Simulation summary

| crystal | space group | method | E_inv (G0W0, negative for inverted bands) [eV] | G0W0 class margin [eV] |
|---|---|---|---|---|
| rhombohedral Ga2MgAs2S4 | R-3m | G₀W₀@HSE06 with spin-orbit coupling | 2.14 | 2.14 |
| cubic RaB6 | Pm-3m | G₀W₀@HSE06 with spin-orbit coupling | 1.07 | 1.07 |